Ni<sub>2</sub>CoSb (P4/mmm) | r2SCAN | Fermi-level DOS projected onto Ni 3d orbitals (per eV per Ni atom): 0.25 | Fermi-level DOS projected onto Co 3d orbitals (per eV per Co atom): 0.34 | Fermi-level DOS projected onto Sb 5s orbitals (per eV per Sb atom): 0.026 | Fermi-level DOS projected onto Sb 5p orbitals (per eV per Sb atom): 0.24
BaTe (P6<sub>3</sub>/mmc) | r2SCAN+rVV10 shifted to the HSE06 gap | long-wavelength refractive index: 2.31 | high-frequency dielectric constant: 5.35 | real part of the complex refractive index at 589 nm: 2.51 | optical anisotropy Δn in the long-wavelength limit: 0.042 | optical birefringence at 589 nm: 0.029 | direct-transition absorption onset at α = 1 × 10⁴ cm⁻¹: 2.80 eV; vs observed: BaTe (Fm-3m): refractive index 2.44 (at 589 nm); BaTe (rock-salt, Fm-3m): electronic permittivity 5.3
InGaCr<sub>2</sub>O<sub>6</sub> (R3) | r2SCAN+U | m<sub>h</sub> (∥ ab): 5.5 m_e | m*<sub>h</sub>,∥c: 2.8 m_e
La<sub>6</sub>SeS<sub>5</sub> (C2/m) | r2SCAN+rVV10 | bare plasma frequency ω<sub>pl</sub>: 4.69 eV | root-mean-square Fermi velocity: 6.07 ×10⁵ m/s | ρ·λ: 14.5 ×10⁻¹⁶ Ω m² | minimum plasma energy ħω_p: 4.34 eV | maximum plasma energy ħω_p: 4.86 eV | product of resistivity and electron mean free path along the most favourable axis: 13.6 ×10⁻¹⁶ Ω m²